Computed values

| formula | space group | theory | result |
|---|---|---|---|
| Ti2IrGa3 | P63/mmc | DFT (r2SCAN) | bulk modulus B 142 GPa |
| Cs2CuCdBr5 | Cmc21 | r2SCAN+rVV10 | average QTAIM atomic volume of Cs 37.3 Å^3; average QTAIM atomic volume of Cu 16.4 Å^3; average QTAIM atomic volume of Cd 17.5 Å^3; average QTAIM atomic volume of Br 38.2 Å^3 |